Calculated properties

(110) LiY$_{2}$Mg$_{2}$AlB$_{12}$ surface (space group Pmm2, No. 25)
functional: r2SCAN meta-GGA
surface energy: 2.1 J/m2